Simulation summary

clean (110)-oriented RuAl surface, surface Ru atom (bonded to H, 6 Al and 4 Ru, and to C of the adsorbate; 0.1 Å above the adsorbate-free surface's top heavy atom) beside intact adsorbed C2H4, adsorbed at an areal density of 1.00/nm²
functional: r²SCAN ΔSCF on r²SCAN+rVV10 geometries
remark: its lab check passed, but had no case like this
ruthenium 3d5/2 core-electron binding energy shift (ΔCEBE) from the same level in the substrate: 0.04 eV
initial-state contribution to the substrate-referenced ruthenium 3d5/2 binding-energy shift: 0.15 eV
final-state component of the Ru 3d5/2 CLS (referenced to the substrate line): -0.11 eV